Computed values

compound, space group, case, functional, remark, result
N_O defect in amorphous InGaZnO4 with a low mass density of 5.53 g cm⁻³, -, "Fermi level at Ec, reference states 1/2 N2 and 1/2 O2, first shell of the O site before defect formation: Zn 1.82 Å, Ga 1.90 Å, In 2.21 Å, In 2.49 Å", DD-PBE0, "a learned potential made the glass; not checked against measurements, and a related check on crystals missed; one site in one model", defect formation energy E^f[X^q] for q = +1 7.09 eV; defect formation energy E^f[X^q] for q = -1 3.07 eV
ZnO, -, "fluorine at the oxygen position (F_O), direction-averaged, q = +1, n_def = 1e20 cm⁻³, carrier-phonon scattering not included", r2SCAN + T-matrix and Boltzmann transport, this method missed its lab check on dopants that give free carriers, "κL (300 K, defect mass perturbation only) 48.1 W m-1 K-1"
Ru(0001) with one hcp-bound O atom per four top-layer Ru atoms (2×2 periodicity), -, "Cl atom (in ClMoO2; bonded to Mo, and to Ru of the surface) of the adsorbed product of the step MoO2Cl2 → MoO2Cl* + Cl*, surface coverage 0.99 nm⁻²", r2SCAN ΔSCF on r2SCAN+rVV10 geometries, not checked against measurements; the product may have lower forms, "Cl 2p3/2 binding energy shift relative to Cl bonded to Mo in gas-phase MoO2Cl2 (work function of the adsorbate-free surface added) -2.52 eV; initial-state contribution to the Cl 2p3/2 core-level shift relative to Cl bonded to Mo in gas-phase MoO2Cl2, with the work function of the adsorbate-free surface added 0.16 eV; final-state effect on the Cl 2p3/2 core-electron binding energy shift from Cl bonded to Mo in gaseous MoO2Cl2, with energy scales aligned by adding the adsorbate-free surface's work function -2.68 eV"
gaseous IrO2F2⁻, -, "singlet, anion of: difluorodioxoiridium", ωB97X-D3(BJ), -, Ir Hirshfeld charge 0.39 e; Hirshfeld charge q(O) per atom -0.32 e; Hirshfeld charge q(F) per atom -0.37 e
Cu, Fm-3m, "(11 -1 1) surface, unreconstructed, vicinal to (100)", RPBE on rescaled PBEsol geometries, not checked against measurements, work function 4.3 eV
CH3 on Si-terminated t-MoSi2(112), -, in-plane cell area 1.24 nm², rev-vdW-DF2, the surface itself rearranges, work function at a coverage of 10.5 per nm² 3.78 eV; average Bader charge per adsorbate at a coverage of 10.5 nm⁻² -0.67 e; work function at a coverage of 12.9 per nm² 3.40 eV; average Bader charge per adsorbate at a coverage of 12.9 nm⁻² -0.67 e
"magnesium and hafnium co-doped AlN, rocksalt phase, at 12.5% and 12.5% of the cation sites, respectively", -, "zero pressure, one Al36Mg6Hf6N48 SQS", r2SCAN+rVV10, -, mean Bader net atomic charge on aluminum 2.53 e; mean Bader net atomic charge on hafnium 2.40 e; mean Bader net atomic charge on magnesium 1.71 e; mean Bader net atomic charge on nitrogen -2.41 e
gaseous RhCl3, -, -, ωB97M(2)//PBE0-D3(BJ), a ground state's spin is unsure, relative energy of the triplet state (singlet = 0) 4.9 kJ mol⁻¹; energy of the quintet relative to the singlet 41.7 kJ/mol
amorphous Al2O3 with 7.2 OH per nm², -, "HfCl4 adsorbed on a full inhibitor layer of aniline (bound by aniline + OH* → C6H6N* + H2O; 4.5 per nm²), 1.11 nm² cell", r2SCAN+rVV10, one patch of a glass that a learned potential made; the slab has a lower form, "shortest Hf–H distance between the molecule and an inhibitor (Hf in the molecule, H in the inhibitor) 3.16 Å; h(Hf) of the precursor above the uppermost heavy atom of the unperturbed layer 3.1 Å; q_Bader of the adsorbed molecule 0.00 e"
gaseous SiCp, -, name: (cyclopentadienyl)silicon, CCSD(T)//ωB97X-D3(BJ), not checked against measurements, vertical ionisation energy (VIE) 5.91 eV; adiabatic ionisation potential (AIP) 4.95 eV
Be, "P63/mmc, No. 194", γ-line for a rigid shift of 1/3[-1-123] on the (11-22) plane, LDA on r2SCAN geometries, not checked against measurements, unstable stacking fault energy γ_usf with relaxation only normal to the slip plane 2140 mJ/m²
amorphous HfO2 surface with an OH density of 6.7 nm⁻², -, "HfCl4 adsorbed on a full inhibitor layer of butanethiol (bound by BuSH + OH* → C4H9S* + H2O; 3.3 per nm²), A = 1.19 nm² per cell", transition-state theory on rev-vdW-DF2//r2SCAN+rVV10, not checked against measurements; one patch of a glass that a learned potential made; with estimated vibrations, Arrhenius desorption activation energy of the intact molecule at 250 °C 1.22 eV; common logarithm of k_des in s⁻¹ for the molecularly adsorbed species leaving intact at 150 °C 3.7; common logarithm of k_des in s⁻¹ for the molecularly adsorbed species leaving intact at 250 °C 6.5; common logarithm of k_des in s⁻¹ for the molecularly adsorbed species leaving intact at 350 °C 8.3
tetragonal (P42/nmc) Hf0.5Zr0.5O2 with Ce on 18.8% of the cation sites, -, "stress-free, one quasi-random Hf13Zr13Ce6O64 cell", r²SCAN, "the same calculation in r2SCAN+rVV10 missed its lab check; the tetragonal cell is distorted, and is tetragonal only on average", "mean static dielectric constant at fixed strain 33.2; minimum principal static dielectric constant (clamped, constant strain) 26.5; middle eigenvalue of the static dielectric tensor at fixed strain 33.0; greatest principal value of the static relative permittivity tensor at zero strain change 40.2"
Si(001) with an overlayer of Si4O5N2, -, "Si dangling bond (backed by three Si, a model of the Pb1 centre) with added OH (charge 0; 0.1 Å into the amorphous Si4O5N2 from the interface; nearest its centre are O at 0.5 Å, H at 1.0 Å and Si at 1.3 Å) in a stack", PBEsol on HSE06 geometries, atoms' shifts narrowly missed their lab check; one small model of the interface, change in initial-state Si 2p binding energy caused by the defect at one atom 4.6 Å from its centre 0.02 eV
polar Pca2_1 Hf0.5Zr0.5O2(111) slab between the (0001) faces of two ruthenium electrodes shorted together, -, "8 cation planes thick, ordered alloy, hcp Ru strained to fit the film, abrupt single-domain model, polarization counted from cubic fluorite, at the interface that the polarization points toward", r2SCAN+rVV10, not checked against measurements, "out-of-plane separation Δz between the film's outermost cations and the electrode's terminating plane 2.80 Å; corrugation of the electrode plane nearest the film 0.16 Å; net charge of the nearer electrode half by Bader partitioning, normalised to interface area -0.74 e/nm²; average Bader charge per O atom in the film's outermost O layer -1.27 e; max. height of film O above the film's terminating cation layer 0.80 Å"
planar-constrained hexagonal h-GaN with 50% of the cations replaced by Gd, -, "zero pressure, one Ga24Gd24N48 SQS", PBEsol, not checked against measurements, relative energy with respect to the wurtzite phase 153.0 meV per formula unit
"indium gallium oxide (amorphous, 3 In per 1 Ga)", -, "O atom (bonded to 3 In; to 4 In without the defect; 3.30 Å from the defect) at an O vacancy (charge 0; the missing O was bonded to 2 In and 1 Ga; nearest metals Ga at 1.6 Å, In at 2.2 Å, In at 2.6 Å, Ga at 3.0 Å and In at 3.6 Å)", r²SCAN, such values missed their lab check; a learned potential made the glass, ¹⁷O quadrupole coupling constant (C_Q) 3.43 MHz; electric-field-gradient (EFG) asymmetry η 0.80
rock salt AlN with Mg on 8.33% of the cation sites and Hf on 8.33% of the cation sites, -, "stress-free, one quasi-random Al40Mg4Hf4N48 cell", r2SCAN+rVV10, -, mean Bader net atomic charge on aluminum 2.54 e; mean Bader net atomic charge on hafnium 2.40 e; mean Bader net atomic charge on magnesium 1.71 e; mean Bader net atomic charge on nitrogen -2.46 e
"short-circuited metal-insulator-metal stack (metal: Ta(111), insulator: wurtzite AlN(0001))", -, "tFE = 8 cation layers, Ta (bcc) strained to the FE, abrupt interfaces, single domain", r2SCAN+rVV10, not checked against measurements; an electrode reconstructed, out-of-plane polarisation at the film centre normalised to the bulk value 100 %
MoO2(NH)Cl2* dissociation to MoO2(NH)Cl* and Cl* on the Mo/N termination of β-Mo2N(001), -, -, rev-vdW-DF2, -, "d(Mo–Cl) at the transition state for the bond being cleaved 3.34 Å; magnitude of the imaginary frequency at the transition state in the rigid-slab approximation 71 cm⁻¹; q_ads(TS), net Bader charge -1.90 e; zero-point energy correction to the forward activation energy -0.02 eV"
NdAlO3, R-3c, -, DD-PBE0 on r2SCAN+rVV10 geometries, functionals give different space groups; 4f levels left out, calculated band-gap energy 6.1 eV
Cu2O(100) with 5.6 bridging OH per nm² (a model of copper's native oxide), -, "reaction O-[C4H12NSi]* + Hf(NMe2)4 → O-Hf(NMe2)3* + [C4H12NSi]NMe2 (Hf(NMe2)4 = tetrakis(dimethylamido)hafnium) at a full inhibitor layer of bis(dimethylamino)dimethylsilane (bound by SiMe2(NMe2)2 + H* → SiC4H12N* + C2H7N; 1.4 per nm²), 1.43 nm² cell, gas at 10 Pa", transition-state theory on r2SCAN+rVV10, not checked against measurements; a higher saddle may lie on the way; an unconfirmed saddle; other bonds change too; with estimated vibrations, "log10 of the net rate per site in s⁻¹ at 150 °C, ignoring competing reactions -13.7; log10 of the net rate per site in s⁻¹ at 250 °C, ignoring competing reactions -12.1; log10 of the net rate per site in s⁻¹ at 350 °C, ignoring competing reactions -11.0"
dissociative ionization of gaseous GeF2(OH) into GeF(OH) + F⁺ + 2 e⁻ by electron impact, -, -, CCSD(T)//ωB97X-D3(BJ), not checked against measurements, thermochemical onset at 0 K 20.27 eV
wurtzite Al0.75Sc0.25N with substitutional Hf (2.08% of cations) and substitutional C (2.08% of anions), -, "zero pressure, one Al35Sc12HfCN47 SQS", r2SCAN+rVV10, not checked against measurements, a-axis length 3.237 Å; c lattice parameter 4.991 Å
gas-phase reaction CuI → Cu + I, -, -, ωB97M(2)//PBE0-D3(BJ), -, enthalpy of bond dissociation at 298 K 276.4 kJ mol⁻¹
the gas-phase ion-pair formation e⁻ + ZrCp(NH2)3 → Zr(NH2)3⁺ + Cp⁻ + e⁻, -, -, PBE0-D3(BJ)//ωB97X-D3(BJ), not checked against measurements, thermochemical onset at 0 K 7.97 eV
Cl substituting for Si at the (131) twin boundary in C54 TiSi2, -, "2.74 solute atoms per nm², with a the shortest axis and c the longest", r2SCAN + Landauer transport, this method missed its lab check on pure metals' clean boundaries; may not be converged, solute-induced increase in specific grain boundary resistance -0.070 fΩ m²; specific resistance (resistance × area) 1.87 fΩ m²; mean electron reflectivity 53.8 %; area-normalized Landauer conductance 0.2880 ×10¹⁵ S/m²
baddeleyite (ZrO2), -, "cobalt at the zirconium position (Co_Zr), overall spin moment 4 μB when the defect charge is -1, 3 μB when it is -2", HISS, such values missed their lab check, full width at half maximum of the emission band at 0 K for electron capture at charge -1 0.58 eV
gas-phase SnBrI2 fragmenting into SnI2 and atomic bromine, -, -, r2SCAN-D4//ωB97X-D3(BJ), not checked against measurements, 0 K bond dissociation energy 1.79 eV
isolated neutral Sc–Cu diatomic system, -, "lowest-lying state found, central collision (b = 0), energy in the centre-of-mass frame", scalar-relativistic LDA, not checked against measurements, r_min(E = 1000 eV) 0.513 Å; r_min(E = 3000 eV) 0.3483 Å
Ta4N3, "I4/mmm, No. 139", "copper diffusing by the vacancy mechanism, ordered alloy, substitutional on the Ta site, paired with a Ta vacancy", PBEsol on r2SCAN geometries, not checked against measurements; activation energies built on it missed their lab check, "migration energy in the (001) plane 4.14 eV; upper bound on the migration barrier for three-dimensional diffusion 4.72 eV; highest transition-state energy among the impurity hops, referenced to the ground-state impurity–vacancy complex 1.10 eV"
OH⁻-mediated Hf–O bond scission in the HfO2 model cluster Hf(OH)3-OHf(OH)3 in water, -, "1 further explicit water, etchant at 1 mol/L, hydrolysis", r2SCAN-D4/SMD//B3LYP-D4, "this method missed its lab check; the change with temperature is unreliable; the metal has fewer neighbors than in many solids, so may react far more easily than its film; the metal may hold too few waters; with so few waters the separated reactants lie too high, so the etchant seems too reactive; ωB97M-V's barriers on metals are below measured ones; forms with a further bridge, which can be much lower, were left out", decadic logarithm of the Eyring–Polanyi rate per bond in s⁻¹ at 80 °C with etchant at 1 mol dm⁻³ 5.1